{"compound": "ordered Sn2HgS1.5Te1.5", "space_group": "Pm", "system": "pressurized to 3 GPa", "method": "r²SCAN", "electron effective mass m* [m₀]": 0.18}
{"compound": "Ni2AgCu2", "space_group": "I4mm", "method": "PET-OMat-S (machine-learned potential)", "remark": "without LO-TO splitting", "highest Γ-point phonon frequency [cm-1]": 259}
{"compound": "Nb3B2", "space_group": "P4/mbm", "method": "OFR2", "enthalpy of formation [eV/atom]": -0.70}
{"compound": "Na2MgH4", "space_group": "I4/mmm", "method": "HSE", "remark": "without LO-TO splitting", "highest Γ-point phonon frequency [cm-1]": 1501}